Computed values

With DFT (r2SCAN), we obtain for Ir2Ti2Ca [I4/mmm] (pressure: 7.5 GPa) a lowest optical phonon at the zone centre (negative if imaginary) of 113.8 cm⁻¹.
Calculations on ordered In0.2Al0.8P0.4As0.6 [R3m] with PET-OMat-S (machine-learned potential) yield a volume of 24 Å³ per atom.
Calculations on TiZrHfBa3O9 [P3m1] with DFT (LDA) (remark: doubtful: it includes the strain energy of another functional's geometry) yield an energy of mixing from Ba3HfZr2O9 and Ba3HfTi2O9 in the P-3m1 structure of 0.190 meV/atom.
Calculations on InTi4C2P [P-6m2] with PET-OMat-S (machine-learned potential) yield an energy of formation of -0.9 eV per atom.
Calculations on OsNaCsO4 [I-4] (using the RbNaOsO4 cell parameters) with hybrid DFT (HSE06) (remark: without LO-TO splitting) yield a top optical phonon of 937 cm⁻¹.
With PET-OMat-S (machine-learned potential), we obtain for Ga5Mg [P-62m] an energy of formation of 0.0 eV per atom.
Calculations on LaScNi2Sn2 [P-3m1] (at 3 GPa) with DFT (r2SCAN) (remark: without LO-TO splitting) yield a top optical phonon of 239 cm⁻¹.
With HSEsol, we obtain for Al2In2PAsSb2 [Fmm2] a lowest optical phonon at the zone centre (negative if imaginary) of 64.17 cm⁻¹.
Calculations on Hg3BeTe4 [I-42m] with DFT (r2SCAN) yield a density of 7.336 g/cm³, a mean distance to the nearest neighbour of 2.610 Å, a lattice constant a of 6.345 Å, a lattice constant c of 12.61 Å and a mean distance from the Be site to its 4 nearest neighbours of 2.469 Å.
With hybrid DFT (HSE06), we obtain for ordered Ga0.25Al0.75As0.25Sb0.75 [R3m] ([1-100] axis strained uniaxially by -1.5%) a calculated band gap of 0.8 eV.
Calculations on AlGa2BSb4 [I-42m] with PET-OMAD-S (machine-learned potential) yield an energy of formation of 0.1 eV per atom.
Calculations on ordered Hf2.5Ti0.5In [C222] with DFT (r2SCAN) (remark: doubtful: the average over energy may be far from the value at the Fermi level itself, and can even change the other way) yield a density of states within about 0.4 eV of the Fermi level of 0.814 states/eV per atom.
Calculations on InLaO3 [P21/m] with DFT-PBEsol yield a mean distance from the In site to its 5 nearest neighbours of 2.124 Å.
With DFT (LDA), we obtain for AgYGaSn [Pmmm] (remark: doubtful: it includes the strain energy of another functional's geometry) an energy of formation of -0.5 eV per atom.
With DD-RSH-CAM, we obtain for MnSiO3 [R-3] a net moment of 0.0 μB per atom.
With r2SCAN-L, we obtain for RuN2 [Pnnm] (+3% uniaxial strain along [001]) an energy relative to the unstrained cell of 8.283 meV/atom and a uniaxial stress, positive in tension of 9.817 GPa.